Relaxed structures from a DFT study of the aqueous cleavage of the Ge-H bond of GeH2(SiH3)-H (a cluster model of SiGe) by NH2O⁻; 3 further explicit waters

They can include metastable forms and fragments. Learned potentials proposed many of the starting structures.

The reactants' complex (1 Ge, 14 H, 1 N, 4 O and 1 Si atoms, charge -1, singlet), relaxed in B3LYP-D4 in a continuum of water:
21
pbc="F F F"
Si 2.192 1.557 0.928
Ge 0.068 0.978 1.855
H -1.088 1.459 0.955
O -0.085 -1.161 -1.114
N -1.296 -1.725 -0.606
O 1.868 -2.123 0.252
O -3.147 -0.127 -1.818
O -0.563 1.175 -2.066
H 3.283 0.934 1.724
H 2.369 3.033 0.976
H 2.316 1.116 -0.482
H -0.072 -0.543 2.057
H -0.094 1.653 3.235
H -1.261 -1.668 0.419
H -1.282 -2.73 -0.816
H 1.094 -1.72 -0.291
H 1.674 -1.88 1.168
H -2.569 -0.797 -1.332
H -2.48 0.54 -2.072
H -0.567 1.779 -1.31
H -0.362 0.248 -1.66

The products' complex (1 Ge, 14 H, 1 N, 4 O and 1 Si atoms, charge -1, singlet), relaxed in B3LYP-D4 in a continuum of water:
21
pbc="F F F"
Si -2.568 -0.135 0.056
Ge -0.855 1.531 0.221
H -0.14 -1.129 -2.285
O 0.638 0.051 0.221
N 0.786 -0.687 1.422
O 3.201 -1.919 0.916
O 2.771 -0.089 -1.301
O -2.112 3.051 0.083
H -2.097 -1.507 0.395
H -3.096 -0.174 -1.336
H -3.717 0.181 0.951
H -0.131 2.028 -1.049
H -0.333 1.925 1.628
H 0.769 -0.018 2.205
H -0.053 -1.268 1.544
H 3.34 -1.443 0.075
H 2.319 -1.545 1.212
H 2.483 -0.519 -2.12
H 1.936 -0.021 -0.737
H -2.711 3.066 0.844
H -0.427 -1.38 -2.945

An intermediate (1 Ge, 14 H, 1 N, 4 O and 1 Si atoms, charge -1, singlet), relaxed in B3LYP-D4 in a continuum of water:
21
pbc="F F F"
Si 0.134 0.502 -1.865
Ge 1.64 -0.309 -0.196
H 1.554 -1.877 -0.727
O 1.963 1.746 0.523
N 0.798 2.339 1.086
O -1.618 1.115 1.225
O -0.646 -3.227 -0.326
O -2.056 -1.603 1.511
H -0.252 1.933 -1.742
H -1.118 -0.306 -1.892
H 0.773 0.334 -3.204
H 1.117 -0.605 1.229
H 3.171 -0.179 -0.414
H 1.03 2.631 2.043
H 0.62 3.216 0.582
H -0.69 1.529 1.142
H -2.143 1.52 0.52
H 0.206 -2.763 -0.496
H -1.092 -3.226 -1.187
H -1.551 -2.114 0.843
H -1.84 -0.656 1.347
